Calculations on tetragonal WPd9Cu2 (P4/mmm) with r²SCAN yield a Drude plasma frequency of 3.49 eV, a Fermi-surface rms average of vF of 2.82 ×10⁵ m/s, an electrical resistivity times electron MFP of 13.1 ×10⁻¹⁶ Ω m², a minimum plasma frequency of 3.24 eV, a plasma frequency along the direction where it is highest of 3.61 eV and a figure of merit ρλ along the optimal transport axis of 12.9 ×10⁻¹⁶ Ω m².